Simulation summary

| compound | space group | case | theory | remark | result |
|---|---|---|---|---|---|
| tetragonal Be(H2PO2)2 | P41212 | - | r²SCAN and r²SCAN+rVV10 | signs depend on the cell's orientation | ionic contribution to the clamped EO tensor element r41 0.04 pm/V |
| monoclinic MgMn2Si4O12 | C2 | - | HSE06 | - | optical dielectric constant 3.20; refractive index n 1.79; n_max − n_min 0.125; optical reflectivity at photon energies below E_g 0.080; α_e 20.9 Å³ per formula unit |
| monoclinic wolframite-type CuWO4 | - | - | r2SCAN | - | magnetic moment per atom 0.00 μB/atom |
| cubic Cu6TaNbSe8 | F-43m | - | r2SCAN | - | maximum longitudinal piezoelectric coefficient e_33* 0.13 C/m²; maximum longitudinal piezoelectric strain constant 3.2 pC/N; largest shear component of the piezoelectric strain tensor 5.6 pC/N; hydrostatic d coefficient magnitude 0.0 pC/N; largest longitudinal open-circuit electric field per unit uniaxial stress 51.1 mV m/N; maximum k_t² 0.4 % |
| InAl2F9 | P321 | - | r2SCAN | - | ε_s 5.0 |
| normal spinel MgAl2O4 | - | at T = 600 K | r2SCAN | - | median mean free path of heat-carrying phonons 27 nm; median heat-carrier speed 5.6 km/s; median phonon scattering time for heat-carrying modes 4.5 ps |
| orthorhombic La3Mg3In8 | Immm | - | r2SCAN | - | electron–phonon coupling constant λ 0.34; partial λ of the lowest three phonon branches relative to λ_tot 18 %; superconducting transition temperature 0.00 K; superconducting Tc from anisotropic theory 0.00 K; Sommerfeld constant γ including the electron-phonon factor (1 + λ) 15 mJ/(K² mol of formula units); spin-summed Fermi-level DOS 0.34 per eV per atom |
| zinc-blende CdS | F-43m | at 300 K | r2SCAN | - | phonon frequency at which cumulative κ_lat reaches 50% of the total 37 cm-1; phonon frequency at which cumulative κ_lat reaches 90% of the total 71 cm-1 |
| cubic FeNi7 | Fm-3m | - | PBEsol | - | electron-phonon resistivity at 300 K 2.0 μΩ cm |
| monoclinic ZnAl2VO6 | C2/c | - | r²SCAN+U and HSE06 | - | ε_s 18.1 |
| orthorhombic CsYHgSe3 | Cmcm | - | r²SCAN+rVV10 | - | specific heat capacity at constant volume c_V (T = 298 K) 0.221 J/(g K) |
| AlPoBr | P21/c | at 300 K | r²SCAN+rVV10 | - | median mean free path of heat-carrying phonons 15 nm; median heat-carrier speed 1.3 km/s; median phonon scattering time for heat-carrying modes 11 ps |